Q: What does rev-vdW-DF2 give for the band of the antisymmetric C-H stretch of CH3 bonded to Ga (2 modes per cell) at the reacting site before the step AlMe2* → AlMe* + Me* (earlier: AlMe3 monomer dissociates at its bond to Me) on bare amorphous InGaZnO4 (1.2 nm² cell) (remark: not checked against measurements; one small patch, and a learned potential made the glass)?
A: The infrared intensity (per cell, field normal to the surface) is 0.5 km/mol.

Task: estimate the rev-vdW-DF2 result for the band of the C-C stretch of CH3 bonded to C (mixed with the N-C stretch of CH3 bonded to N; the higher in wavenumber of 2 such; 2 modes per cell) at the reacting site before the step N-Hf(NH2)(NEtMe)2* + NH3 → N-Hf(NH2)2(NEtMe)* + HNEtMe (earlier: Hf(NEtMe)4 binds at N-H and loses NEtMe as HNEtMe, then NH3 replaces the grafted group's NEtMe with NH2, releasing HNEtMe) on β-Si₃N₄(0001) covered with NH₂ (6.0 nm⁻²) and NH (6.0 nm⁻²) (1.5 nm² surface cell) (remark: not checked against measurements).
Answer: infrared intensity (per cell, field normal to the surface) 12 km/mol

Q: What does GGA-PBEsol give for the band of the bend of OH bonded to B (mixed with the symmetric B-O stretch of OH bonded to B; the 3rd highest in wavenumber of 3 such; one mode per cell) at the reacting site before the step B-O-H* + Hf(NMe2)4 → B-O-Hf(NMe2)3* + HNMe2 (earlier: BCl3 binds at O-H and loses Cl as HCl, then H2O replaces the grafted group's Cl with OH, releasing HCl (twice)) on α-cristobalite SiO₂(101) surface with 4.9 single silanol groups per nm² (1.6 nm² surface cell) (remark: not checked against measurements; rough, from few k-points)?
A: The infrared intensity (per cell, summed over both in-plane directions) is 110 km/mol.

Task: estimate the GGA-PBEsol result for the band of the antisymmetric Si-C stretch of CH3 bonded to Si (mixed with the rock of CH3 bonded to Si; 2 modes per cell) at the reacting site after the step Si-H* + SiMe3(NMe2) → Si-SiMe3* + HNMe2 on H-terminated Si(111) (one H per surface Si atom) (1.2 nm² surface cell) (remark: not checked against measurements; the product may have lower forms).
Answer: infrared intensity (per cell, field normal to the surface) 0.0 km/mol

Task: estimate the rev-vdW-DF2 result for the band of the Hf-O stretch of OH bonded to two Hf (mixed with the bend of OH bonded to two Hf; the higher in wavenumber of 2 such; one mode per cell) at the reacting site after the step O-H* + HfCl4 → O-HfCl3* + HCl on OH-covered monoclinic HfO₂(1̄11) (2.3 terminal OH nm⁻², 2.3 bridging OH nm⁻²) (1.3 nm² surface cell) (remark: not checked against measurements; the product may have lower forms; less sure, as it couples to atoms that were held).
Answer: infrared intensity (per cell, field normal to the surface) 0.2 km/mol